{"formula": "gaseous RhCp(vtms)(CO)", "case": "name: carbonyl(cyclopentadienyl)(vinyltrimethylsilane)rhodium", "xc": "G0W0@ωB97X-D3(BJ)//ωB97X-D3(BJ)", "remark": "not checked against measurements", "ionization energy of occupied level 25, counted from the highest, degenerate levels grouped [eV]": 18.8, "ionization energy of occupied level 26, counted from the highest, degenerate levels grouped [eV]": 21.9, "ionization energy of occupied level 27, counted from the highest, degenerate levels grouped [eV]": 22.6, "ionization energy of occupied level 28, counted from the highest, degenerate levels grouped [eV]": 22.7, "ionization energy of occupied level 29, counted from the highest, degenerate levels grouped [eV]": 23.6, "ionization energy of occupied level 30, counted from the highest, degenerate levels grouped [eV]": 27.1}
{"formula": "gaseous Mo(CO)4(SMe2)", "case": "name: tetracarbonyl(dimethyl sulfide)molybdenum", "xc": "binary-encounter-Bethe (BEB) theory on G0W0 levels//ωB97X-D3(BJ)", "remark": "not checked against measurements", "total electron ionization cross section at 50 eV [Å²]": 27.1, "total electron ionization cross section at 70 eV [Å²]": 29.0, "total electron ionization cross section at 100 eV [Å²]": 28.5, "total electron ionization cross section at 200 eV [Å²]": 23.1, "total electron ionization cross section at 500 eV [Å²]": 13.8, "total electron ionization cross section at 1000 eV [Å²]": 8.46}
{"formula": "Rh(MeCp)(chd) adsorbed on Rh(111) precovered with 5.7 NH per nm²", "case": "1.57 nm² cell, chd: 1,3-cyclohexadiene", "xc": "RPBE//rev-vdW-DF2", "remark": "the same calculation in rev-vdW-DF2 missed its lab check on clean surfaces; it binds differently on the clean surface", "shift in adsorption energy vs. the clean surface (positive if weaker) [eV]": -0.23}
{"formula": "amorphous 1:3:2 indium-gallium-zinc oxide", "case": "Zn atom (bonded to 5 O at 1.95 to 2.26 Å), defect-free, melt-quenched sample 6", "xc": "r²SCAN with semicore states", "remark": "such values missed their lab check; a learned potential made the glass", "⁶⁷Zn NQCC (C_Q) [MHz]": 21.4}
{"formula": "amorphous 2:1:3 indium-gallium-zinc oxide", "case": "O atom (bonded to 2 In and 2 Zn; 2.74 Å from the defect) at an O vacancy (charge +2; the missing O was bonded to 2 In and 2 Zn; nearest metals Zn at 2.1 Å, In at 2.3 Å, In at 2.3 Å, Zn at 2.4 Å and Zn at 3.5 Å)", "xc": "r²SCAN", "remark": "such values missed their lab check; a learned potential made the glass", "¹⁷O QCC (C_Q) [MHz]": 2.32, "electric field gradient asymmetry parameter": 0.78}
{"formula": "SiH₂Cl₂ adsorbate on the clean (101̄0) surface of ruthenium", "case": "coverage 1.09 per nm², reacted: split into SiH (on Ru), H (on Ru) and 2 × Cl (on Ru), 1 Si-H and 2 Si-Cl bonds opened", "xc": "r²SCAN+rVV10", "remark": "this method missed its lab check; other products may be lower", "reactive adsorption energy from the gas (negative if exothermic) [eV]": -4.97}
{"formula": "Si₃₆O₇₅H₆ model of amorphous SiO₂ with a 1:6 OH-to-Si ratio", "case": "reaction Si-OH + CH3OH → Si-OCH3 + H2O of one molecule with one Si-OH bond, cleavage of one 1.61 Å bond chosen for a low-lying transition state, between an attacked Si bonded to 4 O and a leaving O bonded to 1 H and 1 Si with a bond angle of 120°", "xc": "r²SCAN+rVV10", "remark": "this method missed its lab check on reaction energies; the glass is a bond-switching model", "reaction energy ΔE (from the isolated molecule and bare glass, byproduct released as gas, negative if favorable) [eV]": -0.06}
{"formula": "polar orthorhombic HfO₂ with Sn substituting for 6.25% of the cations", "case": "lattice-matched to the polar phase's (001) plane under +2% biaxial strain, own minimum-energy orientation, cation disorder from a single Hf₃₀Sn₂O₆₄ SQS", "xc": "r²SCAN", "remark": "not checked against measurements", "total energy difference with respect to the Pca2_1 ferroelectric film [meV per formula unit]": -14.2}
{"formula": "H-covered 4H-SiC(0001) with one adatom bound to each topmost Si", "case": "etch step (*C)SiH3 + *Si-H → *C-*Si + SiH4(g), where the two that stay were already bonded before the step (SiH4 leaving, with a neighbour's H; once the site has reacted with 2 H2), simulation cell of 0.98 nm²", "xc": "HSE06-D3(BJ)//r²SCAN+rVV10", "remark": "r2SCAN+rVV10 missed its lab check on desorption; may include the relief of strain in an etched pit; on the hexagonally stacked one of this polytype's two terraces", "reaction energy to separated products [eV]": 1.45}
{"formula": "reactant complex of the gas-phase abstraction W((CH3)3CN)2(N(CH3)2)2 + H → W((CH3)3CN)2(CH3NCH2)(N(CH3)2) + H2", "case": "2S+1 = 2", "xc": "r²SCAN-D4//ωB97X-D3(BJ)", "remark": "not checked against measurements", "enthalpy minus the summed enthalpies of the isolated reactants, all at 298 K [kJ/mol]": -58.0}
{"formula": "gas-phase oxygen atom transfer (OAT) reaction of IrCl₃ with N₂O forming IrOCl₃ and N₂", "xc": "transition-state theory with Eckart tunneling on r²SCAN-D4//ωB97X-D3(BJ)", "remark": "the same calculation in ωB97M-V missed its lab check on rates; needs a change of spin, so may be far slower; strong spin-orbit coupling is left out; a far lower saddle may exist", "common logarithm of the limiting high-pressure second-order rate constant in cm³/(molecule·s) at 100 °C via the triplet pathway": -15.4, "common logarithm of the limiting high-pressure second-order rate constant in cm³/(molecule·s) at 200 °C via the triplet pathway": -14.9, "common logarithm of the limiting high-pressure second-order rate constant in cm³/(molecule·s) at 300 °C via the triplet pathway": -14.5, "common logarithm of the limiting high-pressure second-order rate constant in cm³/(molecule·s) at 400 °C via the triplet pathway": -14.2}
{"formula": "GeH₄ adsorbate on the clean (0001) surface of titanium", "case": "coverage 0.84 per nm², reacted: split into GeH (on Ti) and 3 × H (on Ti), 3 Ge-H bonds opened", "xc": "RPBE", "remark": "the same calculation in r2SCAN+rVV10 missed its lab check; the slab's magnetism is unchecked", "reactive adsorption energy from the gas (negative if exothermic) [eV]": -4.41}